DFT (PBEsol) gives the SnPb2S3 (001) surface [Immm] (film thickness 12.4 Å) a surface energy σ of 0.4 J/m².
WC predicts that the chalcopyrite CuBSe2 (110) surface (film thickness 7.4 Å) (remark: doubtful: it includes the strain energy of another functional's geometry) has a surface energy σ of 0.4 J/m².
DFT (PBEsol) gives the (11-20) surface of SrPdGa2 [R-3m] (10.8 Å film) a surface energy σ of 1.0 J/m².
DFT (r2SCAN) predicts that the NiAs-type niobium monosulfide (11-20) surface (film thickness 6.5 Å) has a surface energy σ of 1.0 J/m².